Relaxed structures from a DFT study of Si on In's site at the In core of the Lomer edge dislocation in InP (F-43m)

They can include metastable forms and reference structures, such as a clean host or a free molecule. Learned potentials proposed many of the starting structures, and made any amorphous part.

The defect in the dipole's cell (In279P280Si, charge +1), relaxed in r2SCAN:
560
Lattice="20.6708 -20.9767 -2.0937 20.6722 20.9767 2.0832 0 0 16.707" pbc="T T T"
P 11.022 -5.4 -0.208
In 8.963 -6.874 -0.053
In 13.082 -6.874 -0.054
In 20.703 -18.761 -0.005
P 22.864 -17.263 -0.007
P 18.73 -17.205 -0.005
In 21.265 -12.777 -0.005
In 25.399 -12.808 -0.006
In 17.206 -12.643 -0.001
In 13.133 -12.455 -0.003
P 27.555 -11.35 -0.007
P 23.349 -11.266 -0.006
P 19.284 -11.204 -0.004
P 11.022 -11.104 0
P 15.226 -11.093 -0.001
In 17.203 -6.842 -0.003
In 21.202 -6.74 -0.007
In 25.356 -6.735 -0.007
In 29.582 -6.65 -0.008
In 33.805 -6.651 -0.008
P 6.921 -5.439 0.006
P 15.123 -5.44 0.005
P 19.123 -5.223 -0.007
P 23.234 -5.223 -0.007
P 27.413 -5.174 -0.007
P 35.974 -5.174 -0.009
P 31.694 -5.059 -0.008
In 9.66 -1.259 -0.005
In 12.384 -1.26 -0.005
In 1.569 -0.765 0.001
In 5.724 -0.848 0.007
In 16.32 -0.848 0.004
In 20.475 -0.765 -0.004
In 24.684 -0.733 -0.006
In 38.703 -0.733 -0.01
In 28.966 -0.646 -0.008
In 34.422 -0.645 -0.009
P 8.953 -8.27 2.049
P 13.09 -8.27 2.048
In 11.022 -4.106 2.034
P 20.228 -20.204 2.084
In 23.126 -15.788 2.082
In 19.001 -15.739 2.085
P 21.113 -14.252 2.082
P 25.288 -14.324 2.079
P 17.115 -14.075 2.087
In 19.297 -9.758 2.084
In 23.364 -9.763 2.082
In 27.549 -9.799 2.082
In 11.022 -9.686 2.076
In 15.191 -9.659 2.066
P 17.27 -8.256 2.085
P 25.451 -8.257 2.081
P 21.312 -8.221 2.081
P 29.621 -8.207 2.081
In 7.045 -4.024 2.096
In 15 -4.024 2.095
In 18.906 -3.766 2.086
In 23.019 -3.738 2.083
In 27.262 -3.661 2.082
In 36.125 -3.661 2.08
In 31.694 -3.508 2.081
P 9.057 -2.587 2.082
P 12.988 -2.588 2.082
P 5.249 -2.28 2.091
P 16.794 -2.28 2.088
P 20.884 -2.218 2.084
P 25.047 -2.204 2.082
P 38.34 -2.204 2.079
P 29.363 -2.113 2.081
P 34.024 -2.113 2.08
In 8.518 1.982 2.076
In 13.526 1.982 2.074
In 4.215 2.178 2.087
In 17.829 2.178 2.083
In 22.012 2.216 2.083
In 26.101 2.252 2.082
In 37.286 2.253 2.079
In 29.917 2.759 2.081
In 33.471 2.759 2.08
P 11.022 3.196 2.08
P 6.473 3.59 2.077
P 15.571 3.59 2.075
P 19.851 3.714 2.082
P 23.986 3.771 2.083
P 27.809 4.072 2.082
P 35.578 4.073 2.08
P 31.694 4.473 2.081
In 8.945 8.009 2.087
In 13.1 8.009 2.086
In 17.317 8.169 2.085
In 21.452 8.2 2.083
In 25.51 8.334 2.085
In 29.582 8.521 2.081
P 11.023 9.605 2.086
P 15.161 9.626 2.085
P 19.367 9.71 2.084
P 23.432 9.772 2.083
P 27.49 9.883 2.085
In 25.513 14.134 2.083
In 17.36 14.241 2.084
In 21.514 14.236 2.082
P 19.482 15.754 2.083
P 23.593 15.753 2.08
P 11.022 -5.517 4.135
In 20.7 -18.758 4.173
P 22.861 -17.26 4.171
P 18.726 -17.202 4.175
In 21.262 -12.776 4.171
In 25.401 -12.814 4.17
In 17.193 -12.627 4.167
In 13.129 -12.44 4.17
P 27.555 -11.353 4.169
P 23.351 -11.27 4.169
P 19.282 -11.203 4.172
P 11.022 -11.081 4.168
P 15.216 -11.068 4.159
In 8.956 -6.907 4.17
In 13.088 -6.907 4.169
In 17.2 -6.836 4.174
In 21.207 -6.743 4.171
In 25.36 -6.737 4.17
In 29.583 -6.651 4.169
In 33.804 -6.652 4.168
P 6.927 -5.442 4.178
P 15.117 -5.442 4.177
P 19.131 -5.229 4.173
P 23.24 -5.225 4.17
P 27.416 -5.175 4.169
P 35.971 -5.175 4.168
P 31.694 -5.06 4.168
In 9.653 -1.237 4.176
In 12.391 -1.238 4.176
In 1.564 -0.764 4.178
In 5.722 -0.847 4.179
In 16.322 -0.847 4.176
In 20.48 -0.764 4.173
In 24.688 -0.733 4.171
In 38.7 -0.732 4.168
In 28.967 -0.645 4.17
In 34.42 -0.644 4.169
P 7.94 0.606 4.173
P 14.103 0.606 4.171
P 3.754 0.736 4.176
P 18.29 0.736 4.172
P 22.486 0.772 4.172
P 26.7 0.832 4.171
P 36.688 0.833 4.168
P 30.577 1.379 4.17
P 32.811 1.38 4.17
In 11.022 4.798 4.172
In 6.661 5.089 4.169
In 15.383 5.089 4.167
In 19.59 5.189 4.171
In 23.715 5.237 4.172
In 27.696 5.506 4.171
In 35.692 5.507 4.169
In 31.694 5.825 4.17
P 8.922 6.436 4.172
P 13.122 6.436 4.171
P 17.428 6.653 4.169
P 21.603 6.724 4.171
P 25.601 6.901 4.173
P 29.589 7.136 4.172
P 33.799 7.136 4.171
In 11.023 11.169 4.175
In 15.167 11.177 4.173
In 19.352 11.213 4.173
In 23.419 11.218 4.17
In 27.524 11.318 4.152
P 17.265 12.719 4.172
P 25.446 12.721 4.171
P 13.095 12.77 4.174
P 21.403 12.756 4.17
In 19.698 17.239 4.173
In 23.81 17.211 4.174
P 21.832 18.759 4.172
P 27.5 9.908 6.244
P 20.229 -20.206 6.26
In 23.123 -15.786 6.26
In 18.993 -15.728 6.261
P 25.286 -14.323 6.261
P 21.111 -14.25 6.26
P 17.107 -14.058 6.261
In 19.3 -9.757 6.26
In 23.368 -9.765 6.257
In 27.55 -9.8 6.257
In 11.022 -9.687 6.263
In 15.211 -9.682 6.261
P 8.93 -8.308 6.263
P 13.114 -8.307 6.262
P 17.274 -8.256 6.261
P 25.453 -8.258 6.257
P 21.318 -8.223 6.259
P 29.622 -8.208 6.257
In 11.022 -4.132 6.263
In 7.054 -4.02 6.263
In 14.991 -4.02 6.261
In 18.904 -3.764 6.26
In 23.019 -3.739 6.259
In 27.263 -3.662 6.258
In 36.124 -3.662 6.256
In 31.694 -3.509 6.257
P 9.069 -2.589 6.263
P 12.976 -2.59 6.263
P 5.252 -2.281 6.264
P 16.792 -2.281 6.261
P 20.885 -2.219 6.26
P 25.048 -2.205 6.259
P 38.339 -2.205 6.255
P 29.364 -2.114 6.258
P 34.023 -2.114 6.256
In 8.509 2.002 6.263
In 13.535 2.002 6.261
In 4.211 2.18 6.265
In 17.833 2.181 6.26
In 22.016 2.219 6.261
In 26.104 2.255 6.26
In 37.284 2.255 6.257
In 29.917 2.761 6.259
In 33.471 2.762 6.259
P 11.022 3.201 6.262
P 6.463 3.602 6.264
P 15.581 3.602 6.262
P 19.855 3.716 6.261
P 23.989 3.774 6.263
P 27.811 4.076 6.261
P 35.577 4.076 6.259
P 31.694 4.476 6.26
In 8.945 8.004 6.263
In 13.1 8.004 6.261
In 17.315 8.162 6.26
In 21.454 8.2 6.259
In 25.523 8.349 6.253
In 29.587 8.536 6.254
P 11.023 9.602 6.262
P 15.16 9.623 6.261
P 19.365 9.707 6.26
P 23.434 9.774 6.259
In 25.517 14.141 6.26
In 17.357 14.239 6.261
In 21.509 14.233 6.26
P 23.585 15.748 6.26
P 19.476 15.751 6.26
In 20.702 -18.759 8.347
P 22.864 -17.262 8.349
P 18.728 -17.203 8.346
In 21.261 -12.775 8.348
In 25.398 -12.807 8.347
P 23.347 -11.265 8.348
P 27.554 -11.35 8.346
P 19.281 -11.202 8.349
In 17.199 -6.835 8.348
In 21.207 -6.744 8.347
In 25.36 -6.737 8.346
In 29.583 -6.652 8.345
In 33.804 -6.652 8.344
P 6.927 -5.441 8.348
P 15.117 -5.441 8.346
P 19.131 -5.229 8.347
P 23.24 -5.226 8.347
P 27.416 -5.175 8.346
P 35.971 -5.175 8.344
P 31.694 -5.06 8.345
In 12.391 -1.238 8.35
In 5.723 -0.846 8.349
In 16.321 -0.846 8.346
In 20.479 -0.765 8.347
In 24.688 -0.734 8.347
In 38.7 -0.733 8.343
In 28.967 -0.646 8.346
In 34.421 -0.646 8.345
P 18.29 0.735 8.348
P 22.486 0.77 8.348
P 26.7 0.831 8.347
P 36.688 0.832 8.344
P 30.577 1.378 8.346
P 32.811 1.378 8.345
In 19.592 5.19 8.35
In 23.723 5.248 8.348
In 27.699 5.515 8.347
In 35.688 5.516 8.345
In 31.694 5.834 8.346
P 21.605 6.726 8.349
P 25.609 6.918 8.347
P 29.591 7.148 8.346
P 33.797 7.149 8.345
In 11.023 11.168 8.35
In 15.166 11.176 8.349
In 19.349 11.211 8.348
In 23.416 11.22 8.347
In 27.504 11.294 8.346
P 17.263 12.718 8.349
P 25.442 12.72 8.347
P 13.094 12.769 8.35
P 21.398 12.754 8.348
In 19.697 17.237 8.349
In 23.812 17.212 8.348
P 21.831 18.758 8.348
In 17.192 -12.626 8.355
In 13.129 -12.44 8.353
P 11.022 -11.081 8.357
P 15.215 -11.067 8.364
In 8.954 -6.907 8.356
In 13.089 -6.907 8.355
P 11.022 -5.518 8.39
In 9.653 -1.237 8.35
In 1.565 -0.765 8.352
P 7.941 0.606 8.354
P 14.102 0.606 8.352
P 3.753 0.735 8.353
In 11.022 4.798 8.352
In 6.66 5.09 8.357
In 15.385 5.09 8.355
P 8.922 6.437 8.353
P 13.123 6.436 8.352
P 17.429 6.654 8.352
P 20.232 -20.206 10.436
In 23.125 -15.786 10.436
In 19.001 -15.738 10.435
P 21.112 -14.251 10.436
P 25.284 -14.317 10.435
P 17.114 -14.075 10.435
In 19.296 -9.758 10.437
In 23.363 -9.761 10.436
In 27.549 -9.798 10.435
In 11.022 -9.685 10.448
P 17.269 -8.256 10.437
P 25.45 -8.256 10.435
P 21.311 -8.22 10.438
P 29.621 -8.206 10.434
In 7.045 -4.024 10.431
In 15 -4.025 10.429
In 18.905 -3.766 10.434
In 23.019 -3.739 10.435
In 27.262 -3.662 10.434
In 36.125 -3.662 10.432
In 31.694 -3.508 10.433
P 9.056 -2.588 10.444
P 12.988 -2.589 10.444
P 5.249 -2.281 10.436
P 16.795 -2.281 10.433
P 20.884 -2.219 10.436
P 25.047 -2.205 10.435
P 38.34 -2.205 10.432
P 29.364 -2.114 10.434
P 34.024 -2.114 10.433
In 13.527 1.982 10.449
In 4.214 2.178 10.441
In 17.83 2.178 10.437
In 22.014 2.217 10.435
In 26.103 2.254 10.434
In 37.285 2.254 10.431
In 29.917 2.761 10.433
In 33.471 2.761 10.432
P 11.022 3.197 10.444
P 6.473 3.59 10.45
P 15.571 3.59 10.447
P 19.852 3.714 10.438
P 23.988 3.773 10.434
P 27.81 4.075 10.432
P 35.578 4.076 10.43
P 31.694 4.475 10.431
In 8.945 8.009 10.439
In 13.1 8.009 10.438
In 17.318 8.169 10.437
In 21.455 8.202 10.437
In 25.524 8.35 10.441
In 29.586 8.537 10.438
P 11.023 9.605 10.439
P 15.161 9.626 10.438
P 19.369 9.711 10.438
P 23.435 9.775 10.436
P 27.5 9.909 10.45
In 25.517 14.141 10.434
In 17.357 14.239 10.437
In 21.509 14.232 10.436
P 23.585 15.747 10.435
P 19.476 15.751 10.437
In 15.191 -9.658 10.457
P 8.953 -8.27 10.478
P 13.09 -8.269 10.476
In 11.022 -4.106 10.491
In 8.518 1.982 10.451
In 20.703 -18.76 12.524
P 22.864 -17.261 12.524
P 18.729 -17.205 12.524
In 21.265 -12.776 12.525
In 25.399 -12.807 12.524
In 17.206 -12.643 12.523
In 13.133 -12.454 12.526
P 23.349 -11.265 12.524
P 27.555 -11.349 12.523
P 19.284 -11.204 12.525
P 11.022 -11.103 12.525
P 15.226 -11.093 12.523
In 17.204 -6.844 12.526
In 21.201 -6.74 12.527
In 25.356 -6.735 12.524
In 29.582 -6.65 12.523
In 33.805 -6.65 12.522
P 6.92 -5.44 12.52
P 15.124 -5.441 12.519
P 19.122 -5.223 12.528
P 23.234 -5.223 12.525
P 27.413 -5.174 12.523
P 35.974 -5.174 12.522
P 31.694 -5.059 12.522
In 9.66 -1.261 12.532
In 12.385 -1.262 12.532
In 1.568 -0.765 12.528
In 5.722 -0.849 12.52
In 16.321 -0.849 12.517
In 20.476 -0.765 12.523
In 24.685 -0.733 12.523
In 38.703 -0.733 12.52
In 28.966 -0.645 12.522
In 34.422 -0.645 12.521
P 3.757 0.733 12.532
P 18.286 0.733 12.527
P 22.483 0.771 12.524
P 26.698 0.831 12.523
P 36.69 0.832 12.52
P 30.577 1.378 12.521
P 32.811 1.379 12.521
In 11.022 4.807 12.524
In 6.658 5.1 12.528
In 15.386 5.1 12.526
In 19.591 5.191 12.525
In 23.715 5.238 12.523
In 27.696 5.507 12.522
In 35.691 5.507 12.52
In 31.694 5.826 12.521
P 8.921 6.442 12.528
P 13.123 6.442 12.527
P 17.431 6.659 12.526
P 21.603 6.725 12.525
P 25.601 6.902 12.521
P 29.589 7.136 12.52
P 33.798 7.136 12.519
In 11.023 11.17 12.527
In 15.168 11.179 12.527
In 19.353 11.215 12.526
In 23.42 11.219 12.524
In 27.525 11.318 12.542
P 17.266 12.72 12.527
P 25.446 12.721 12.522
P 13.095 12.771 12.527
P 21.404 12.757 12.527
In 19.697 17.238 12.525
In 23.81 17.21 12.521
P 21.832 18.758 12.524
In 8.963 -6.873 12.579
In 13.081 -6.873 12.578
P 7.952 0.579 12.553
P 14.092 0.579 12.552
P 11.022 -5.399 12.735
P 20.233 -20.207 14.612
In 23.126 -15.786 14.613
In 19.001 -15.738 14.613
P 21.113 -14.251 14.613
P 25.284 -14.317 14.612
P 17.115 -14.074 14.614
In 19.303 -9.761 14.614
In 23.366 -9.763 14.613
In 27.549 -9.798 14.612
In 11.022 -9.713 14.616
In 15.225 -9.7 14.615
P 8.926 -8.336 14.617
P 13.117 -8.336 14.615
P 17.275 -8.259 14.615
P 25.452 -8.256 14.612
P 21.315 -8.221 14.613
P 29.621 -8.206 14.611
In 7.099 -4.059 14.616
Si 11.022 -4.118 14.617
In 14.944 -4.059 14.615
In 18.854 -3.762 14.614
In 22.996 -3.737 14.613
In 27.254 -3.661 14.611
In 36.133 -3.661 14.61
In 31.694 -3.509 14.61
P 9.246 -2.766 14.618
P 12.798 -2.767 14.618
P 5.332 -2.287 14.618
P 16.712 -2.287 14.614
P 20.846 -2.224 14.613
P 25.032 -2.207 14.612
P 38.355 -2.207 14.609
P 29.359 -2.115 14.611
P 34.028 -2.115 14.609
In 8.515 2.014 14.616
In 13.529 2.014 14.614
In 4.215 2.18 14.618
In 17.829 2.18 14.613
In 22.012 2.217 14.612
In 26.101 2.252 14.612
In 37.287 2.253 14.608
In 29.917 2.759 14.61
In 33.471 2.759 14.61
P 11.022 3.21 14.616
P 6.465 3.605 14.617
P 15.579 3.605 14.615
P 19.851 3.715 14.614
P 23.986 3.771 14.612
P 27.809 4.072 14.61
P 35.578 4.073 14.609
P 31.694 4.473 14.609
In 8.946 8.011 14.616
In 13.099 8.011 14.615
In 17.317 8.17 14.614
In 21.452 8.2 14.613
In 25.51 8.334 14.609
In 29.583 8.522 14.611
P 11.023 9.607 14.616
P 15.161 9.627 14.615
P 19.367 9.711 14.614
P 23.432 9.773 14.612
P 27.49 9.883 14.609
In 25.512 14.133 14.612
In 17.36 14.241 14.615
In 21.515 14.237 14.615
P 19.482 15.754 14.615
P 23.594 15.753 14.615
P 7.953 0.58 16.68
P 14.091 0.58 16.678
P 3.758 0.733 16.704
P 18.285 0.733 16.7
P 22.482 0.77 16.7
P 26.698 0.831 16.7
P 36.69 0.831 16.697
P 30.577 1.378 16.699
P 32.811 1.378 16.699
In 11.022 4.806 16.707
In 6.658 5.1 16.706
In 15.386 5.1 16.704
In 19.59 5.19 16.702
In 23.715 5.238 16.701
In 27.694 5.505 16.7
In 35.693 5.506 16.698
In 31.694 5.823 16.699
P 8.922 6.442 16.705
P 13.123 6.442 16.704
P 17.431 6.659 16.703
P 21.603 6.725 16.701
P 25.601 6.902 16.7
P 29.588 7.133 16.699
P 33.799 7.133 16.698
In 11.023 11.17 16.705
In 15.167 11.179 16.704
In 19.35 11.214 16.703
In 23.413 11.216 16.701
In 27.491 11.277 16.7
P 17.264 12.72 16.703
P 25.441 12.718 16.701
P 13.095 12.771 16.704
P 21.401 12.756 16.702
In 19.72 17.24 16.702
In 23.862 17.215 16.701
P 21.87 18.753 16.701
